Computed values

With GGA-PBEsol, we obtain for Pb5STe2Se2 (Imm2) (remark: doubtful: the cell and its end members may not have kept one structure) a mixing energy relative to Pb$_5$SSe$_4$ and Pb$_5$STe$_4$ in the Immm structure of 16.18 meV per atom.